Simulation summary

MnNiCuGa (space group F-43m) by r²SCAN => shear modulus 46.9 GPa, Young's modulus 127 GPa, Poisson ratio 0.36, density 8.25 g/cm³, hydrostatic bulk modulus 147 GPa, universal anisotropy index 7.7
Pd3Au4Bi (space group Immm) by r²SCAN => resistivity times mean free path along worst axis 15.7 ×10⁻¹⁶ Ω m²
SrNpBr6 (space group C2/m) by r2SCAN+rVV10 => hole mass (at 5° from c) 6.2 m_e, hole mass (along b) 6.7 m_e, hole mass (at 5° from the normal to the bc plane) 11 m_e
He2CaZrF6 (space group Fm-3m) by r2SCAN shifted to the HSE06 gap => refractive index at long wavelengths 1.38, electronic permittivity 1.92, refractive index at 589 nm 1.39, Abbe number 84, onset of direct absorption at 1 per μm 9.39 eV, calculated onset above band gap 0.14 eV
Zr6IrBi2 (space group P-62m) by r²SCAN => resistivity times mean free path along worst axis 47.4 ×10⁻¹⁶ Ω m²
caesium difluorophosphate (space group Pnma) by r²SCAN => calculated band gap 6.16 eV
La2MgAu4Ga3 (space group P-4m2) by r²SCAN (remark: metallic, and in good metals electrons carry most of the heat) => bulk over shear modulus 3.29, longitudinal sound speed 3.56 km/s, transverse sound speed 1.66 km/s, mean sound speed 1.87 km/s, Debye temperature 200 K, minimum lattice thermal conductivity 0.50 W/(m K)
AcSi3N5 (space group P212121) by r²SCAN => calculated least direct gap with spin-orbit coupling 4.04 eV
La3Zn2Sn2 (space group Immm) by r²SCAN => elastic constant (C11) 114 GPa, elastic constant (C12) 32.5 GPa, elastic constant (C13) 36.0 GPa, elastic constant (C22) 87.3 GPa, elastic constant (C23) 38.6 GPa, elastic constant (C33) 110 GPa
nickel dithiocyanate (space group C2/m) by r2SCAN+rVV10 => electron effective mass 3.60 m_e
Pt5AuZn2 (space group Pbam) by r²SCAN => electrons per atom (filled shells, Pt 5d) 9.1, band centre from the Fermi level (filled shells, Pt 5d) -3.12 eV, electrons per atom (filled shells, Au 5d) 9.7, band centre from the Fermi level (filled shells, Au 5d) -4.67 eV, electrons per atom (filled shells, Zn 3d) 10, band centre from the Fermi level (filled shells, Zn 3d) -7.11 eV
Sc6Cu5In (space group Cmmm) by r²SCAN => plasma frequency 3.88 eV, rms Fermi velocity 4.10 ×10⁵ m/s, resistivity times mean free path 14.2 ×10⁻¹⁶ Ω m², lowest plasma frequency 3.61 eV, highest plasma frequency 4.02 eV, resistivity times mean free path along best axis 13.2 ×10⁻¹⁶ Ω m²